DFT results

tetragonal NbNi (P4/nmm, tetragonal); PBEsol; density of electronic states g(E) within roughly 0.4 eV on either side of the Fermi level: 0.722 states/eV per atom; Hill shear modulus: 46.75 GPa; modulus of elasticity (Hill average): 130.5 GPa; C11: 237.6 GPa; C12: 222.0 GPa; C13: 164.3 GPa; vs observed: NbNi (amorphous): Young's modulus 130 GPa